Computed values

Q: What does DD-PBE0 on HSE06 geometries give for substitutional lanthanum on the zirconium site complexed with substitutional gallium on the hafnium site in ordered Hf0.5Zr0.5O2 in Pc (polar orthorhombic phase, Hf and Zr in alternate (001) planes, charge -1, spin 1/2, about C1 symmetry, nucleus: Zr with 7 O at 2.05 to 2.30 Å, 2.15 Å from the atom with the most spin) (remark: this charge is never the stable one; the isotropic part is numerically unsure by about 3 MHz; the isotropic part lacks core polarization)?
A: The ⁹¹Zr isotropic hyperfine coupling constant is 13.0 MHz.

Q: What does DD-PBE0 on HSE06 geometries give for Ga on Zr's site next to Hf on Zr's site in monoclinic ZrO2 in P21/c (charge 0, spin 1/2, about C1 symmetry, nucleus: Zr with 7 O at 2.03 to 2.28 Å, 2.28 Å from the atom with the most spin) (remark: a lower, rearranged state exists; the isotropic part is numerically unsure by about 3 MHz; the isotropic part lacks core polarization)?
A: The ⁹¹Zr isotropic hyperfine coupling constant is 9.21 MHz.